- Cd2OS (space group Pnma), neutral cadmium self-interstitial, pure-element reservoirs, 32-atom supercell: HSE06 (remark: doubtful: it includes the strain energy of another functional's geometry) E_f 2.37 eV
- tin silicide (Sn3Si4) (space group C2/m), neutral tin on the silicon site (site 4 of 4), 42-atom simulation cell, Si-rich chemical potentials: PET-OMat-S (machine-learned potential) E_f -0.78 eV
- niobium tungsten molybdenum carbide (Nb2W2MoC5) (space group P3m1), neutral vacant molybdenum site, pure-element reservoirs, 40-atom supercell: PBEsol E_f 6.05 eV
- Zr2TiGeO8 (space group Cmm2), neutral Zr vacancy (site 2 of 2), 24-atom cell, from the pure elements: PET-OMat-S (machine-learned potential) E_f 15.15 eV